Computed values

compound, space group, case, theory, remark, result, lab value
bismuth manganese platinum oxide BiMnPtO₅, P-1, -, r²SCAN, -, largest spin moment on one atom 3.690 μB, -
cesium lutetium silver antimonide CsLuAg₈Sb₄, C2/m, -, PET-OMAD-S (machine-learned potential), -, formation energy -0.11 eV per atom, -
W4GaS8, F-43m, -, LDA, "doubtful: the average over energy may be far from the value at the Fermi level itself, and can even change the other way", density of states within about 0.4 eV of the Fermi level 0.374 states/eV per atom, -
Ge₈Si₇C, Cm, -, GGA-PBE, -, volume 20.6 Å³ per atom, -
ZrSi₂C₃, P6₃mc, -, GGA-PBEsol, -, mean electron effective mass 0.49 electron masses, -
body-centered cubic tin, -, -, GGA-PBE, -, density 7.133 g/cm³; mean distance to the nearest neighbour 3.299 Å; lattice constant a 3.809 Å; shortest distance from Sn to another atom 3.299 Å, "Sn (white tin (tetragonal), I41/amd): density = 7.31 g/cm³"
MgZn3O4, P3m1, +2% biaxial strain in the (0001) plane, GGA-PBEsol, -, mean electron effective mass 0.19 electron masses, -
NbMo3C2N2, P3m1, -, GGA-PBE, without LO-TO splitting, highest zone-center phonon frequency 688 cm⁻¹, -
sodium lanthanum titanate, P4/mmm, -, GGA-PBE, doubtful, hole mass (harmonic mean over directions) 1.209 m_e, -
Si3C, Pmn21, -, GFN1-xTB (tight binding), -, density of states within about 0.2 eV of the Fermi level 0.051 states/eV per atom, -
gamma-zirconium monohydride, -, at 6 GPa, GGA-PBE, -, change in volume -4.693 %, -
CaPbZrTiO₆, Pm, +2% biaxial strain in the (010) plane, GGA-PBE, -, computed band gap 2.90 eV, -
PbSi5Ge6, P3m1, -, SCAN, -, density of states within about 0.4 eV of the Fermi level 0.113 states/eV per atom, -
lithium carbide LiC, P6₃/mmc, -, PBEsol+D3(BJ), doubtful: it includes the strain energy of another functional's geometry, energy relative to the Immm structure 2058 meV/atom, -
ordered In₀.₇₅Ga₀.₂₅P₀.₅As₀.₅, Cm, -, GGA-PBE, -, formation energy -0.25 eV per atom, -
NbSe2, -, "sheet, +0.5% uniaxial strain in its plane, at right angles to a shortest lattice vector", GFN1-xTB (tight binding), -, "density of states within about 0.2 eV of the Fermi level 1.601 states/eV per atom; energy relative to the unstrained cell 0.059 meV/atom; uniaxial stress, positive in tension 0.086 N/m", -